Simulation summary

CuPt2 (space group P3m1, #156) was studied in GGA-PBEsol, where its electronic DOS in a window of about ±0.4 eV centered on the Fermi energy equals 0.831 states/eV per atom.

W_In in rock-salt InSe (space group Fm-3m, #225) (1 in every 16 substituted) was studied in r²SCAN (remark: doubtful), where its substitution energy E_sub equals 1.8 eV.

Cu_Al in MoSi2-type AlAu2 (space group I4/mmm, #139) (1 in every 9 substituted) was studied in HSE06, where its electronic DOS in a window of about ±0.4 eV centered on the Fermi energy equals 0.207 states/eV per atom.

Pt3CoCa2Si4 (space group P-4m2, #115) was studied in r²SCAN, where its lattice constant a equals 4.111 angstrom and its cell length c equals 9.959 angstrom.